| compound | space group | case | lab value | method | remark | surface energy σ [J m⁻²] |
|---|---|---|---|---|---|---|
| BaSrSi | F-43m | (110) surface, 5.5 Å film | - | DFT-LDA | - | 0.64 |
| V(111) slab | Im3̄m | 3.4-Å-thick slab | V (bcc, Im-3m): mean surface energy = 2.5 J/m² | PET-OMAD-S (machine-learned potential) | - | 2.75 |
| Y3PdAg2 | P4/mmm | (110) surface, 7.5 Å film | - | r²SCAN | - | 1.09 |
| SSbSc₂(001) slab | Pnma | 13.1-Å-thick slab | - | PET-MAD-S 1.6 (machine-learned potential) | - | 1.44 |
| intermetallic TiCoNi₂Al₂(010) slab | Cmmm | 18.6-Å-thick slab | - | HSE | doubtful: it includes the strain energy of another functional's geometry | 1.43 |
| intermetallic Cu₆InSn(112̄0) slab | P6̄m2 | 10.9-Å-thick slab | - | r²SCAN | - | 1.14 |
| ordered Ba₀.₅Ca₀.₅AuAs(112̄0) slab | P3̄m1 | 4.5-Å-thick slab | - | HSE | doubtful: it includes the strain energy of another functional's geometry | 0.76 |
| barium aluminum titanium oxide BaAl₂Ti₂O₈ | P3̄ | (101̄1) facet, 4.1-Å-thick slab | - | HSEsol+SOC | doubtful: it includes the strain energy of another functional's geometry | 0.84 |